Calculated properties

formula & symmetry & case & theory & remark & result & experimental value \\
\hline
HfTiN$_2$ & #123 & C-for-N substitution (C$_{\mathrm{N}}$) (next to 2 Hf and 4 Ti), x_C = 25% & DFT (PBEsol) & - & unit-cell edge length a 3.098 Å; c-axis lattice parameter 4.418 Å; average bond length at the dopant site (6 nearest neighbors) 2.195 Å; lattice volume change on a per-atom basis 1.497 % & - \\
H$_{3}$Li$_{2}$Rb & P$\bar{3}$m1, no. 164 & Li-site Cd (Cd$_\text{Li}$), 1 in 8 & DFT (PBEsol) & doubtful: it includes the strain energy of another functional's geometry & substitutional energy 1.83 eV & - \\
GeSiO$_4$ & #113 & - & DFT-LDA & doubtful: it includes the strain energy of another functional's geometry & heat of formation -2.61 eV atom⁻¹ & - \\
TiVGe$_2$Si$_2$(100) & #5 & 8.3 Å thick & PET-OMat-S (machine-learned potential) & - & surface energy 1.51 J/m2 & - \\
Sc2Te3 & R-3m & sheet, 1 layer & PBE+D3(BJ) & - & cleavage energy E$_{cl}$ 0.44 J/m2 & - \\
Mg3Zn3S5Se & P3m1 & Ga substituting for Zn (site 1 of 3), 1 in 12 & RPBE & doubtful: the moment doesn't fit the electron count, so bands are partly filled on this k-mesh & net spin magnetisation per cell 0.750 Bohr magnetons; largest local magnetic moment (spin contribution) 0.210 Bohr magnetons & - \\
Sr$_2$Pb$_2$Bi$_3$Cl$_3$ & #8 & - & DFT (PBE) & - & volumetric mass density 6.280 g cm⁻³; average nearest-neighbor distance 3.052 Å; unit-cell edge length a 15.88 Å; lattice parameter b 4.906 Å; c-axis lattice parameter 10.22 Å; lattice parameter β (conventional cell) 118.5 ° & - \\
BiSbSeTe$_2$ & #10 & 2D form, 2 monolayers & r2SCAN+D3(BJ) & - & cleavage energy E$_{cl}$ 0.31 J/m2 & - \\
HfZrC$_2$ & #59 & neutral Hf monovacancy (V$_{\mathrm{Hf}}$), 32-atom cell, chemical potentials of the pure elements & LAK & doubtful: it includes the strain energy of another functional's geometry & formation energy E$_f$ 9.30 eV & - \\
ferrite (Fe) & - & substitutional Li (Li$_{\mathrm{Fe}}$), x_Li = 12.5% & DFT (PBE) & - & unit-cell edge length a 2.834 Å; average bond length at the dopant site (8 nearest neighbors) 2.454 Å; lattice volume change on a per-atom basis 0.130 % & - \\
GeSi$_7$ & #8 & - & GFN1-xTB (tight binding) & - & V/N 22.3 Å^3/atom & - \\
B20 PtGa(001) & - & 7.5 Å thick & DFT (r2SCAN) & - & workfunction 4.71 eV & - \\
AgInSe$_2$(11-20) & #156 & 6.4 Å thick & DFT (PBEsol) & - & calculated energy band gap 0.77 eV & bulk AgInSe2 (chalcopyrite, I-42d): band gap 1.24 eV \\
Sr$_3$Ca$_2$O$_5$(010) & #12 & 7.0 Å thick & rigid-ion Morse (force field) & - & surface energy 1.16 J/m2 & - \\
TiTaCo$_6$ & #123 & - & rSCAN & - & N(E) within ~0.4 eV of E$_F$ 0.967 states/eV per atom & - \\
TaNbC2 & C2/m & (100) surface, 4.4 Å film & DFT (PBEsol) & - & workfunction 3.37 eV & - \\
GaAlNAs & P3m1 & - & SevenNet-0 (machine-learned potential) & - & heat of formation -0.26 eV atom⁻¹ & - \\
InGa$_2$As$_3$(010) & #44 & 18.7 Å thick & DFT (PBE) & - & average nearest-neighbor distance 2.508 Å; slab thickness d between the centres of the outermost atoms 17.33 Å; shortest interatomic distance d$_{min}$ 2.457 Å & - \\
Li$_2$Ag$_2$Cl$_3$Br(11-20) & #160 & 3.8 Å thick & DFT (PBEsol) & - & surface energy 0.12 J/m2 & - \\
EuAl$_2$Si$_2$(11-20) & #164 & 8.4 Å thick & DFT (PBE) & doubtful & N(E) within ~0.2 eV of E$_F$ 0.493 states/eV per atom; near-E$_F$ spin polarization 82.83 % & - \\
PtSTe & #156 & - & PBE+D3(BJ) & - & N(E) within ~0.4 eV of E$_F$ 0.273 states/eV per atom & - \\
GeSi$_2$(100) & #12 & 11.8 Å thick hydrogen-passivated film & DFT (PBE) & - & conduction band minimum below the vacuum level 3.59 eV & - \\
wurtzite AlN & P63mc & C substituting for N, 6.25% C & HSE06@PBE & - & calculated width of the largest electronic gap close to E$_F$ 3.668 eV; calculated highest occupied to lowest unoccupied eigenvalue gap 1.349 eV; net spin magnetisation per cell 1 Bohr magnetons; largest local magnetic moment (spin contribution) 0.175 Bohr magnetons & undoped AlN (hexagonal, P63mc): band gap 6.28 eV (0 K) \\
In$_3$Al$_2$PAs$_4$ & #8 & - & DFT (PBE) & - & softest optical mode frequency at q = 0 (negative if unstable) 49.85 cm-1 & - \\